Computed values

PBEsol+DMFT gives Nb2TaSiGe5 (space group C2) (-1.2% biaxial strain in the (001) plane) a largest persistent d-electron local moment in the paramagnet of 0.072 μ_B, a largest instantaneous d-electron local moment of 1.722 μ_B and a mass enhancement m*/m of 1.047.
PBEsol+DMFT gives MoBaSe3 (space group P63/mmc) (2 GPa) a largest persistent d-electron local moment in the paramagnet of 1.272 μ_B and a largest instantaneous d-electron local moment of 2.101 μ_B.
PBEsol+DMFT predicts that NbMgO3 (space group Cmcm) has a largest persistent d-electron local moment in the paramagnet of 0.130 μ_B, a largest instantaneous d-electron local moment of 1.448 μ_B and a mass enhancement m*/m of 1.210.
PBEsol+DMFT predicts that MgMnCoPt (space group P-42m) has a largest persistent d-electron local moment in the paramagnet of 3.591 μ_B and a largest instantaneous d-electron local moment of 3.735 μ_B.
PBEsol+DMFT gives RuW2 (space group P-3m1) (constrained to the V2Ru lattice) a largest persistent d-electron local moment in the paramagnet of 0.121 μ_B, a largest instantaneous d-electron local moment of 1.503 μ_B and a mass enhancement m*/m of 1.065.
PBEsol+DMFT gives orthorhombic VCaO3 (space group Pnma) a largest persistent d-electron local moment in the paramagnet of 0.424 μ_B, a largest instantaneous d-electron local moment of 1.572 μ_B and a mass enhancement m*/m of 1.671.
PBEsol+DMFT predicts that Ti2TaFe (space group P4/mmm) has a largest persistent d-electron local moment in the paramagnet of 0.196 μ_B, a largest instantaneous d-electron local moment of 1.690 μ_B and a mass enhancement m*/m of 1.173.
PBEsol+DMFT gives RhIrMnV (space group Pmmm) a largest persistent d-electron local moment in the paramagnet of 1.922 μ_B, a largest instantaneous d-electron local moment of 2.688 μ_B and a mass enhancement m*/m of 3.250.
PBEsol+DMFT predicts that Pt3Rh2 (space group R-3m) has a largest persistent d-electron local moment in the paramagnet of 0.218 μ_B, a largest instantaneous d-electron local moment of 1.323 μ_B and a mass enhancement m*/m of 1.134.
PBEsol+DMFT gives ZnTi2O4 (space group Cmcm) a largest persistent d-electron local moment in the paramagnet of 0.203 μ_B, a largest instantaneous d-electron local moment of 1.341 μ_B and a mass enhancement m*/m of 1.435.
PBEsol+DMFT gives Ni6CrW (space group Pmm2) a largest persistent d-electron local moment in the paramagnet of 2.207 μ_B and a largest instantaneous d-electron local moment of 2.922 μ_B.
PBEsol+DMFT predicts that Fe5Te4 (space group I4/m) has a largest persistent d-electron local moment in the paramagnet of 1.638 μ_B, a largest instantaneous d-electron local moment of 2.273 μ_B and a mass enhancement m*/m of 3.694.
PBEsol+DMFT gives Pt4TiZr2Si4 (space group Immm) (ε_[010] = +2.4%, uniaxial) a largest persistent d-electron local moment in the paramagnet of 0.268 μ_B, a largest instantaneous d-electron local moment of 1.633 μ_B and a mass enhancement m*/m of 1.124.
PBEsol+DMFT gives Ti5Se4 (space group I4/m) a largest persistent d-electron local moment in the paramagnet of 0.201 μ_B, a largest instantaneous d-electron local moment of 1.644 μ_B and a mass enhancement m*/m of 1.254.
PBEsol+DMFT predicts that Al2Ag3Cu3Ni2 (space group Pm) has a largest persistent d-electron local moment in the paramagnet of 0.409 μ_B, a largest instantaneous d-electron local moment of 1.027 μ_B and a mass enhancement m*/m of 1.964.
PBEsol+DMFT gives TiMgTe2 (space group P63/mmc) (constrained to the MgZrTe2 lattice) a largest persistent d-electron local moment in the paramagnet of 0.491 μ_B and a largest instantaneous d-electron local moment of 1.805 μ_B.
PBEsol+DMFT gives Hf2PdSi2 (space group P4/mbm) a largest persistent d-electron local moment in the paramagnet of 0.012 μ_B, a largest instantaneous d-electron local moment of 0.807 μ_B and a mass enhancement m*/m of 1.007.
PBEsol+DMFT gives Cs2InCrI6 (space group Fm-3m) (remark: not the ground state) a largest persistent d-electron local moment in the paramagnet of 3.613 μ_B and a largest instantaneous d-electron local moment of 3.780 μ_B.
PBEsol+DMFT gives SnV6Si (space group Pm-3) a largest persistent d-electron local moment in the paramagnet of 0.336 μ_B, a largest instantaneous d-electron local moment of 1.906 μ_B and a mass enhancement m*/m of 1.343.
PBEsol+DMFT gives Pd5CoFe (space group R3m) a largest persistent d-electron local moment in the paramagnet of 2.892 μ_B and a largest instantaneous d-electron local moment of 3.027 μ_B.
PBEsol+DMFT gives PbMn7 (space group Fm-3m) (constrained to the Mn7Ge lattice) a largest persistent d-electron local moment in the paramagnet of 3.571 μ_B and a largest instantaneous d-electron local moment of 3.719 μ_B.
PBEsol+DMFT gives Ag2MnGaSe4 (space group C2) a largest persistent d-electron local moment in the paramagnet of 4.138 μ_B and a largest instantaneous d-electron local moment of 4.235 μ_B.
PBEsol+DMFT predicts that PbRh2Cr (space group I4/mmm) has a largest persistent d-electron local moment in the paramagnet of 3.525 μ_B and a largest instantaneous d-electron local moment of 3.760 μ_B.
PBEsol+DMFT gives NiK2Br4 (space group I4/mmm) a largest persistent d-electron local moment in the paramagnet of 1.885 μ_B and a largest instantaneous d-electron local moment of 1.917 μ_B.
PBEsol+DMFT predicts that Al5Cu3Ru (space group I-4m2) (ε_[100] = +1.2%, uniaxial) has a largest persistent d-electron local moment in the paramagnet of 0.255 μ_B, a largest instantaneous d-electron local moment of 1.527 μ_B and a mass enhancement m*/m of 1.149.
PBEsol+DMFT predicts that InPd2Hf (space group P4/mmm) has a largest persistent d-electron local moment in the paramagnet of 0.008 μ_B, a largest instantaneous d-electron local moment of 0.775 μ_B and a mass enhancement m*/m of 1.011.
PBEsol+DMFT predicts that Mn4PbSe2Te3 (space group I-4m2) has a largest persistent d-electron local moment in the paramagnet of 4.819 μ_B and a largest instantaneous d-electron local moment of 4.838 μ_B.
PBEsol+DMFT predicts that HMnOI (space group Pmc21) (-3% biaxial strain in the (010) plane, other dimensions held) has a largest persistent d-electron local moment in the paramagnet of 4.871 μ_B and a largest instantaneous d-electron local moment of 4.884 μ_B.
PBEsol+DMFT predicts that Co7Fe (space group Fmmm) has a largest persistent d-electron local moment in the paramagnet of 1.893 μ_B and a largest instantaneous d-electron local moment of 2.432 μ_B.
PBEsol+DMFT gives Ni4Co (space group I4/mmm) a largest persistent d-electron local moment in the paramagnet of 1.088 μ_B, a largest instantaneous d-electron local moment of 1.702 μ_B and a mass enhancement m*/m of 2.335.
PBEsol+DMFT gives full-Heusler GaCo2Fe (ε_biax = -0.8% in the (001) plane) a largest persistent d-electron local moment in the paramagnet of 2.575 μ_B and a largest instantaneous d-electron local moment of 2.781 μ_B.
PBEsol+DMFT gives Ni6CrSb (space group P4/mmm) (ε_[110] = +0.8%, uniaxial) a largest persistent d-electron local moment in the paramagnet of 2.542 μ_B and a largest instantaneous d-electron local moment of 3.076 μ_B.